{"compound": "La2P3N7", "space_group": "P-421m", "method": "r2SCAN", "incompressibility [GPa]": 185}
{"compound": "In2Sb2B3N3Te6", "space_group": "P3", "method": "HSE06", "computed E_g [eV]": 0.58}
{"compound": "Be2GeS4", "space_group": "P-42m", "method": "Slack's formula on r2SCAN's elastic constants", "Slack-model lattice thermal conductivity κ_L at 300 K [W/(m K)]": 19.6}
{"compound": "BaS9", "space_group": "P1", "system": "element: Ba", "method": "r2SCAN", "r2SCAN ω_min over optical modes at Γ and cell-doubling modes [1/cm]": 2}
{"compound": "Ga₃Mo₄Se₁₀S", "space_group": "P321", "method": "r2SCAN+rVV10", "rigidity modulus [GPa]": 19, "elastic modulus (E) [GPa]": 50}
{"compound": "barium metatantalate", "space_group": "P4/mmm", "method": "G0W0@r2SCAN", "G0W0 Fermi surface complexity factor for electrons": 1.9, "G0W0 electron effective mass along the lightest direction [mₑ]": 0.31, "G0W0 electron effective mass along the heaviest direction [mₑ]": 4.31, "assured Fermi surface complexity factor for electrons from G0W0": 1.9, "assured conduction-band density of states effective mass in the G0W0 approximation [mₑ]": 0.67}
{"compound": "TeSe₂O₆", "space_group": "Pa-3", "method": "r2SCAN+rVV10", "ρ_calc [g/cc]": 4.16, "energy relative to competing phases [meV atom⁻¹]": 100, "E_coh [eV/atom]": 3.54}
{"compound": "Ba2Sr2Ga3Al3O12Te", "space_group": "P23", "method": "r2SCAN", "ρ_calc [g/cc]": 3.95, "energy relative to competing phases [meV atom⁻¹]": 32, "E_coh [eV/atom]": 5.55}
{"compound": "ZrSn3O8", "space_group": "Pmn21", "method": "r2SCAN", "LTC in the direction of easiest heat flow at 300 K from the phonon Boltzmann equation at the r2SCAN level [W/(m K)]": 31.80}
{"compound": "rhenium manganese boride (ReMn₂B)", "space_group": "Cmcm", "method": "r2SCAN", "average volume per atom [Å^3/atom]": 11.0}
{"compound": "Cs2WO4", "space_group": "C2/m", "system": "(001) surface", "method": "r2SCAN", "ionization potential [eV]": 6.30}
{"compound": "Pd2Al", "space_group": "Fm-3m", "system": "(110) surface", "method": "PBEsol", "E_vac − E_F [eV]": 4.70}
{"compound": "Lu₄SiAsSe₂", "space_group": "I-4m2", "method": "PBEsol", "average volume per atom [Å^3/atom]": 21.9}
{"compound": "tin oxide (Sn₂₃O₄₄)", "space_group": "C2/m", "method": "r2SCAN", "average volume per atom [Å^3/atom]": 12.6}
{"compound": "CmScRh₂", "space_group": "P4/mmm", "method": "r2SCAN", "average volume per atom [Å^3/atom]": 18.6}
{"compound": "zinc titanium oxide (Zn₂Ti₃O₈)", "space_group": "R32", "method": "r2SCANh", "remark": "without LO-TO splitting", "highest-frequency Γ mode without LO–TO splitting [1/cm]": 735}